When YAu2 (I4/mmm) is calculated with PET-OMAD-S (machine-learned potential), the bulk modulus K is 107 GPa. We ran HISS on Ga₄CO₄ (No. 82) and found that its bulk modulus K is 127 GPa. When Zn₃Se₂Te (No. 156) is calculated with Stillinger-Weber (force field), the bulk modulus K is 77 GPa. When TaVCSe₂ (No. 156) is calculated with rVV10, the bulk modulus K is 69 GPa. When Ba2Al3Sn (Pmm2) is calculated with PET-OMat-S (machine-learned potential), the bulk modulus K is 36 GPa. When Mg₄GeSe₂S₃ (No. 8) is calculated with DFT-PBEsol, the bulk modulus K is 71 GPa. When BeCu₂Br₄ (No. 121) is calculated with GFN1-xTB (tight binding), the bulk modulus K is 26 GPa. When La₂Co₃Ni (No. 166) is calculated with MACE-MPA-0 (machine-learned potential), the bulk modulus K is 106 GPa. When KLuIn₂Br₆ (No. 146) is calculated with DFT-HSE06, the bulk modulus K is 12 GPa. When CuSiSbS (No. 160) is calculated with DFT-PBEsol, the bulk modulus K is 70 GPa. When Ti₃MoRu₂ (No. 65) is calculated with DFT-PBEsol, the bulk modulus K is 216 GPa. We ran PET-OMat-S+D3(BJ) (machine-learned potential) on MgV₂Cl₆ (No. 12) (remark: not the ground state) and found that its bulk modulus K is 27 GPa. When GaAlPSb (P2221) is calculated with PET-MAD-S 1.6 (machine-learned potential), the bulk modulus K is 62 GPa. We ran PET-OMAD-S (machine-learned potential) on ZrOs (No. 166) and found that its bulk modulus K is 206 GPa. When HfV4W (F-43m) is calculated with MACE-MPA-0 (machine-learned potential), the bulk modulus K is 205 GPa. When Hf₂WIn (No. 123) is calculated with HISS, the bulk modulus K is 145 GPa. We ran DFT-PBEsol on ordered RuAl₀.₅Ga₀.₅ (No. 123) and found that its bulk modulus K is 226 GPa. When Cs₂LiRhBr₆ (No. 164) is calculated with DFT-PBEsol, the bulk modulus K is 11 GPa. When Zn3CdS2Se2 (Cm) is calculated with DFT-PBEsol, the bulk modulus K is 66 GPa. We ran DFT-PBEsol on ordered Cs₀.₂₅Rb₀.₇₅MgBi (No. 107) and found that its bulk modulus K is 19 GPa. We ran MACE-MPA-0 (machine-learned potential) on Mn₂FeNi₉ (No. 164) and found that its bulk modulus K is 201 GPa. When YZnGa₂ (No. 123) is calculated with DFT-PBEsol, the bulk modulus K is 79 GPa. When ScZrV2P2 (I4mm) is calculated with PET-OMAD-S (machine-learned potential), the bulk modulus K is 154 GPa. When Sc₃ZrCu₂ (No. 123) is calculated with PET-OMat-S (machine-learned potential), the bulk modulus K is 78 GPa.